First-principles data

## MgRh₆B₅ (space group #12)
r²SCAN results
partial DOS of Rh 4d states at EF per eV and Rh atom: 0.32
partial DOS of B 2p states at EF per eV and B atom: 0.083

## Mg₄Pt₇Ge₆ (space group #229)
r²SCAN results
partial DOS of Pt 5d states at EF per eV and Pt atom: 0.22
partial DOS of Ge 4s states at EF per eV and Ge atom: 0.093
partial DOS of Ge 4p states at EF per eV and Ge atom: 0.24

## Sr₃Ag₂Au₉ (space group #71)
r²SCAN results
partial DOS of Sr 4d states at EF per eV and Sr atom: 0.28
partial DOS of Ag 4d states at EF per eV and Ag atom: 0.035
partial DOS of Au 5d states at EF per eV and Au atom: 0.051

## Mg₂Pd₄SnBi (space group #166)
r²SCAN results
partial DOS of Pd 4d states at EF per eV and Pd atom: 0.21
partial DOS of Sn 5s states at EF per eV and Sn atom: 0.098
partial DOS of Sn 5p states at EF per eV and Sn atom: 0.57
partial DOS of Bi 6s states at EF per eV and Bi atom: 0.056
partial DOS of Bi 6p states at EF per eV and Bi atom: 0.47

## Sr2Pd4Ge3As (space group P-4m2)
r²SCAN results
partial DOS of Sr 4d states at EF per eV and Sr atom: 0.37
partial DOS of Pd 4d states at EF per eV and Pd atom: 0.29
partial DOS of Ge 4s states at EF per eV and Ge atom: 0.055
partial DOS of Ge 4p states at EF per eV and Ge atom: 0.58
partial DOS of As 4s states at EF per eV and As atom: 0.038
partial DOS of As 4p states at EF per eV and As atom: 0.32

## YZrCu4 (space group Pmmm)
r²SCAN results
partial DOS of Y 4d states at EF per eV and Y atom: 0.89
partial DOS of Zr 4d states at EF per eV and Zr atom: 1.50
partial DOS of Cu 3d states at EF per eV and Cu atom: 0.093

## Sr2NiIr3As4 (space group P-4m2)
r²SCAN results
partial DOS of Sr 4d states at EF per eV and Sr atom: 0.32
partial DOS of Ni 3d states at EF per eV and Ni atom: 0.90
partial DOS of Ir 5d states at EF per eV and Ir atom: 0.63
partial DOS of As 4s states at EF per eV and As atom: 0.027
partial DOS of As 4p states at EF per eV and As atom: 0.34

## TiRhAu (space group #63)
r²SCAN results
partial DOS of Ti 3d states at EF per eV and Ti atom: 0.99
partial DOS of Rh 4d states at EF per eV and Rh atom: 0.32
partial DOS of Au 5d states at EF per eV and Au atom: 0.11

## Mg₂Zn₁₅Al₂ (space group #166)
r²SCAN results
partial DOS of Zn 3d states at EF per eV and Zn atom: 0.008
partial DOS of Al 3p states at EF per eV and Al atom: 0.30

## Sr₆Ti₃MoO₁₄ (space group #25)
r2SCAN+U results
partial DOS of Sr 4d states at EF per eV and Sr atom: 0.004
partial DOS of Ti 3d states at EF per eV and Ti atom: 0.002
partial DOS of Mo 4d states at EF per eV and Mo atom: 0.43
partial DOS of O 2p states at EF per eV and O atom: 0.014

## Sc₅Ir₂In₄ (space group #55)
r²SCAN results
partial DOS of Sc 3d states at EF per eV and Sc atom: 0.55
partial DOS of Ir 5d states at EF per eV and Ir atom: 0.18
partial DOS of In 5s states at EF per eV and In atom: 0.024
partial DOS of In 5p states at EF per eV and In atom: 0.31

## Ni₂RhCu₅ (space group #55)
r²SCAN results
partial DOS of Ni 3d states at EF per eV and Ni atom: 1.12
partial DOS of Rh 4d states at EF per eV and Rh atom: 1.55
partial DOS of Cu 3d states at EF per eV and Cu atom: 0.17